We ran optB88-vdW//rev-vdW-DF2 on the surface reaction SiH4_ads → SiH3_ads + H_ads on Mo(110) with 3.6 × 10¹⁴ cm⁻² of preadsorbed Br (supercell area of 1.12 nm²) (remark: the same calculation in rev-vdW-DF2 missed its lab check on clean surfaces' barriers; an adsorbed state may be short-lived) and found that its activation barrier for the back reaction starting from separately adsorbed products is 0.54 eV.